According to DFT (PBE), Pt substituting for Co (site 2 of 4) in Ti2NbCo8Al [Pmm2] (1 in 16) has a density of states within about 0.4 eV of the Fermi level of 1.260 states/eV per atom, a spin polarisation near the Fermi level of -8.47 %, a net spin moment of the cell of 2.795 μB and a largest spin moment on one atom of 0.274 μB. According to PBE+D3(BJ), MoTiSSe3 [P3m1] has a density of states within about 0.4 eV of the Fermi level of 0.273 states/eV per atom. According to DFT-LDA, a 2D form of Sn2Hf2Te3SSe4 has a density of states within about 0.4 eV of the Fermi level of 0.315 states/eV per atom. According to DFT (PBEsol), filled skutterudite Fe4LaP12 (remark: doubtful) has a density of states within about 0.4 eV of the Fermi level of 0.298 states/eV per atom.